Calculated properties

At the r²SCAN level, Fe6GeSi [P4/mmm] shows a root-mean-square displacement of Fe along one axis at 0 K of 0.042 Å, a root-mean-square displacement of Ge along one axis at 0 K of 0.040 Å and a root-mean-square displacement of Si along one axis at 0 K of 0.053 Å.